Cu2InBSe4 (space group I-4) by SevenNet-l3i5+D3(BJ) (machine-learned potential) => shear modulus (Hill average) 21.12 GPa, Young's modulus (Hill average) 57.60 GPa, elastic constant C11 89.95 GPa, elastic constant C12 62.03 GPa, elastic constant C13 60.26 GPa, elastic constant C33 89.58 GPa
K3PS3 (space group R3m) by SevenNet-l3i5 (machine-learned potential) => formation energy -0.94 eV/atom
InAl4P3N2 (space group R3m) by PET-OMAD-S (machine-learned potential) => elastic constant C44 38.60 GPa, Poisson's ratio (Hill average) 0.315, Vickers hardness (empirical estimate) 6.253 GPa, longitudinal speed of sound in a polycrystal 6.750 km/s, transverse speed of sound in a polycrystal 3.507 km/s, elastic Debye temperature 454.9 K
MgPt3In2 (space group P-3m1) by HSE06 (remark: doubtful: it includes the strain energy of another functional's geometry) => formation energy -0.73 eV/atom
Cs2NaTa3O9 (space group P-3m1) by r2SCAN => calculated smallest direct gap 2.455 eV
MgLaNS (space group R3m) by PBEsol => volume 17.9 Å³/atom
CaZn4 (space group I4/mmm) by PBEsol => bulk modulus 63 GPa
ordered YP0.75Sb0.25 (space group Cmmm) by HSE06 => formation energy -1.70 eV/atom